Computed values

Formula & System & Functional & Remark & Work function of the unfunctionalized surface [eV] \\
\hline
bare Ir(111) surface & ordered monolayer of the carboxylic acid C7H6O2 (R-COOH → RCOO* + ½ H2, R = phenyl), 3.93 molecules/nm², 2 per cell & optB88-vdW on rev-vdW-DF2 geometries & not checked against measurements; noisy by about 0.05 eV & 5.77 \\
bare Pt(111) surface & ordered monolayer of the thiol C10H5F17S (R-SH → RS* + ½ H2, R = 1H,1H,2H,2H-perfluorodecyl), 3 molecules/nm², 1 per cell & optB88-vdW on rev-vdW-DF2 geometries & not checked against measurements; noisy by about 0.05 eV & 5.99 \\
bare Ti(0001) surface & ordered monolayer of the thiol C4H10S (R-SH → RS* + ½ H2, R = butyl), 4.49 molecules/nm², 1 per cell & r2SCAN+rVV10 on rev-vdW-DF2 geometries & not checked against measurements; r2SCAN+rVV10's magnetism here may be an artefact & 4.63 \\
bare Ru(0001) surface & ordered monolayer of the amine C18H39N (R-NH2 → RNH2*, R = octadecyl), 4.54 molecules/nm², 2 per cell & optB88-vdW on rev-vdW-DF2 geometries & not checked against measurements; noisy by about 0.05 eV & 5.32 \\
bare Al(111) surface & ordered monolayer of the phosphonic acid C10H6F17O3P (R-PO(OH)2 → RPO3H* + ½ H2, R = 1H,1H,2H,2H-perfluorodecyl), 3.63 molecules/nm², 1 per cell & BEEF-vdW on rev-vdW-DF2 geometries & not checked against measurements & 4.29 \\
bare Cu(110) & ordered monolayer of the phosphonic acid C8H19O3P (R-PO(OH)2 → RPO3H* + ½ H2, R = octyl), 4.46 molecules per nm², 2 per cell & optB88-vdW on rev-vdW-DF2 geometries & not checked against measurements; noisy by about 0.05 eV & 4.75 \\
bare Ta(110) surface & ordered monolayer of the carboxylic acid C7HF5O2 (R-COOH → RCOO* + ½ H2, R = pentafluorophenyl), 4.35 molecules/nm², 2 per cell & r2SCAN+rVV10 on rev-vdW-DF2 geometries & not checked against measurements & 5.01 \\
bare θ-TaN(0001), ending in Ta & ordered monolayer of the phosphonic acid C4H11O3P (R-PO(OH)2 → RPO3H* + ½ H2, R = butyl), 3.84 molecules/nm², 2 per cell & rev-vdW-DF2 & not checked against measurements & 5.26 \\